DFT results

bare Ru(0001) surface, surface Ru atom (bonded to 9 Ru, and to O and C of the adsorbate; level with the adsorbate-free surface's top heavy atom; one of 3 alike) beside intact adsorbed Cr(CO)6, surface coverage 0.99 nm⁻² / r2SCAN ΔSCF on r2SCAN+rVV10 geometries (remark: its lab check passed, but had no case like this; at best metastable, as a reacted form is lower) / core-level Ru 3d5/2 binding energy (from the Fermi level, calibrated to one measured line): 279.95 eV / core-level Ru 3d5/2 binding-energy shift (relative to the substrate's own line): -0.04 eV / initial-state part of the Ru 3d5/2 shift (relative to the substrate's own line): -0.05 eV / final-state (screening) part of the Ru 3d5/2 shift (relative to the substrate's own line): 0.01 eV